α-Ga2O3 (R-3c), boron at the gallium position (B_Ga), 1E20 defects/cm3 of charge +4, B relaxes away from the ideal site, no phonon scattering by carriers, direction-averaged | PBEsol (partly with r2SCAN force constants) + T-matrix and Boltzmann transport (remark: the same calculation in r2SCAN missed its lab check on dopants that give free carriers; the defect's scattering is probably a little low; rough, as an atom is too loosely held to be harmonic) | drop in κ_lat at T = 300 K 41 % | additional thermal resistivity at 300 K 46 m K/kW
C (Fd-3m), Be on C's site, charge +1, 3 unpaired electrons, no free-carrier scattering, 1e20 defects/cm³ | PBEsol (partly with r2SCAN force constants) + T-matrix and Boltzmann transport (remark: the same calculation in r2SCAN missed its lab check on dopants that give free carriers; leaves out scattering by the defect's spin or reorientation; from a small supercell, whose images affect the defect strongly) | drop in κ_lat at T = 300 K 62 % | additional thermal resistivity at 300 K 0.70 m K/kW